Computed values

| Compound | Space group | System | Functional | Remark | Result |
|---|---|---|---|---|---|
| Au2Ag7 | P-31m | - | EAM (force field) | - | compression modulus 110 GPa |
| Hf3RuZn2 | P4/mmm | - | N12 | doubtful: it includes the strain energy of another functional's geometry | formation energy from the elements -0.4 eV/atom |
| triclinic InGa2As3 | #1 | neutral Ga self-interstitial, 36-site supercell, all Δμ = 0 relative to the elemental phases | vdW-DF3-opt2 | doubtful: it includes the strain energy of another functional's geometry | defect formation energy 2.2 eV |
| Cu2MnGaSe4 | I-42m | Si substituting for Ga, 1 in 4 | PBEsol | - | a-axis lattice constant 5.566 angstrom; length of lattice vector c 10.96 angstrom; average of the 4 shortest interatomic distances from the doping site 2.326 angstrom; per-atom volume change ΔV/V0 -0.281 % |
| monoclinic Ca2CrTaO6 | #12 | - | r2SCAN | not the ground state | a-axis lattice constant 9.418 angstrom; b 5.478 angstrom; length of lattice vector c 5.479 angstrom |
| cubic RuAl12 | #204 | - | PET-OMat-S (machine-learned potential) | - | Voigt–Reuss–Hill shear modulus 49.60 GPa; modulus of elasticity (Hill average) 125.6 GPa; c11 141.0 GPa; c12 63.88 GPa; c44 58.71 GPa; VRH Poisson's ratio 0.266 |
| Ca5PdAu4 | P4/mmm | (110) surface, 10.0 Å film | vdW-DF3-opt1 | - | work function 3.1 eV |
| D022 NbAl3 | - | As substitutional on Nb, doped with 11.1% arsenic | r2SCAN | - | mean density of states in a window of roughly ±0.4 eV centred on EF 0.203 states/eV per atom |
| Pd4Au5 | - | (100) film, about 8 Å thick ({110} on the underlying cubic axes), with Ag for the outermost Au | MGGAC | - | work function 4.6 eV |
| tetragonal Sc4LiAg3Se8 | #82 | - | PBEsol | - | formation energy from the elements -1.2 eV/atom |
| monoclinic Ba2VS4 | #11 | - | r2SCAN | - | a-axis lattice constant 6.852 angstrom; b 6.689 angstrom; length of lattice vector c 8.976 angstrom |
| tetragonal CaPd2GeSi | #107 | - | r2SCAN | - | mean density of states in a window of roughly ±0.4 eV centred on EF 0.491 states/eV per atom |
| SrBi2O6 | P-31m | Au substituting for Bi, 1 in 6 | r2SCAN | - | substitutional energy 3.3 eV |
| tetragonal Pt4Pd5Ge4(101) surface | #87 | 3.7 Å thin film | r2SCAN | - | E_surf 1.4 J/m² |
| orthorhombic CaPtPb2O6 | #65 | - | HSE06 | - | mean density of states in a window of roughly ±0.4 eV centred on EF 0.078 states/eV per atom |
| trigonal CaLa2Te3 | #164 | neutral La antisite on the Ca site, 24-atom supercell | v2-sregTM | - | mean density of states in a window of roughly ±0.4 eV centred on EF 0.558 states/eV per atom |
| tetragonal Lu3Ru2Ni | #123 | - | HISS | - | mean density of states in a window of roughly ±0.4 eV centred on EF 0.353 states/eV per atom |
| Sn3Ge8Si | Cm | neutral Sn interstitial, 36-atom cell, from the pure elements | PBEsol | doubtful | defect formation energy 2.1 eV |
| La2CoMnO6 | R-3 | - | SevenNet-0 (machine-learned potential) | - | Voigt–Reuss–Hill shear modulus 45.34 GPa; modulus of elasticity (Hill average) 121.2 GPa; c11 196.9 GPa; c12 107.5 GPa; c13 79.11 GPa; c33 193.4 GPa |
| monoclinic Zn6S5Te | #5 | - | LDA | - | directionally averaged hole effective mass (harmonic mean) 0.306 m₀ |
| cubic MgNi4Sb | #216 | - | LDA | - | mean density of states in a window of roughly ±0.4 eV centred on EF 1.017 states/eV per atom |
| monoclinic Mg2TaN3 | #15 | - | BLYP | - | directionally averaged hole effective mass (harmonic mean) 0.637 m₀ |
| trigonal Ba3Fe2AlO9 | #164 | Sr substitutional on Ba (site 2 of 2), 1 of 9 replaced | r²SCAN+rVV10 | - | mean density of states in a window of roughly ±0.4 eV centred on EF 0.214 states/eV per atom; DOS spin polarization near EF 23.59 %; total spin magnetic moment of the cell 21.07 Bohr magnetons; largest on-site spin moment 3.665 Bohr magnetons |
| rhombohedral AgInSeTe(11-20) surface | #160 | 8.9 Å thin film | r2SCAN | - | electron affinity (EA) 4.7 eV |